Computed values

LaPt (Cmcm) | PBE0 | enthalpy of formation -1.29 eV per atom; vs measured: formation enthalpy = -199 kJ/mol, or -1.03 eV/atom (298 K, high temperature calorimetry)